Calculated properties

cubic Ga2Mg6N in Fm-3m, #225 by r2SCAN -> electronic density of states near the Fermi level (within about 0.2 eV) 0.407 states/eV per atom